* Rb₂P₃ (space group Fmmm), neutral vacant Rb site (10-fold site), supercell size: 30 atoms: r2SCAN+D3(BJ)-ATM (remark: doubtful: the moment doesn't fit the electron count, so bands are partly filled on this k-mesh) total spin moment per cell 0.713 Bohr magnetons, largest single-site spin moment (m_max) 0.067 Bohr magnetons
* Ba₂ZrTiO₆ (space group Fm3̄m), La-on-Zr substitution, on 1 of 4 sublattice sites: N12 (remark: doubtful) total spin moment per cell 0.999 Bohr magnetons
* Ba5Nb4O15 (space group P-3m1), In substituting for Nb (3-fold site), 1 in 4: AM05 total spin moment per cell 2 Bohr magnetons, largest single-site spin moment (m_max) 0.609 Bohr magnetons
* RbVN₂ (space group Fd3̄m), neutral vacant N site, supercell size: 32 atoms: BEEF-vdW (remark: doubtful: the moment doesn't fit the electron count, so bands are partly filled on this k-mesh) total spin moment per cell 0.850 Bohr magnetons, largest single-site spin moment (m_max) 0.145 Bohr magnetons